Ta adatom on free-standing 1L 1H-WS2 with one top-face S atom exchanged for O, landing site when arriving from above, periodic 81-atom sheet by r2SCAN+rVV10 → highest filled level relative to the vacuum (on the atom's side) -4.44 eV, lowest empty level relative to the vacuum (on the atom's side) -3.97 eV